Computed values

When an isolated Zr solute atom in Ti3B4 (space group Immm, No. 71) is calculated with r²SCAN, the Zr solution enthalpy is 0.36 eV, the ΔH_sol(Zr) at saturation is 0.43 eV and the relaxation volume of the Zr solute is 5.8 Å3.
When an isolated Zr solute atom in ordered TiGe0.25Si0.75 (space group P21/m, No. 11) is calculated with r²SCAN, the Zr solution enthalpy is -1.46 eV, the ΔH_sol(Zr) at saturation is 0.56 eV and the relaxation volume of the Zr solute is 6.4 Å3.
When an isolated Zr solute atom in NiPdSi2 (space group Pmc21, No. 26) is calculated with r²SCAN, the Zr solution enthalpy is -0.13 eV, the ΔH_sol(Zr) at saturation is 2.16 eV and the relaxation volume of the Zr solute is 8.2 Å3.
When a dilute Zr solute in Hf3N (space group R-3c) is calculated with r²SCAN, the Zr solution enthalpy is -0.04 eV, the ΔH_sol(Zr) at saturation is 0.07 eV and the relaxation volume of the Zr solute is 1.2 Å3.
We ran r²SCAN on an isolated Zr solute atom in A15 Nb3Ge and found that its Zr solution enthalpy is -0.44 eV, its ΔH_sol(Zr) at saturation is 0.35 eV and its relaxation volume of the Zr solute is 7.0 Å3.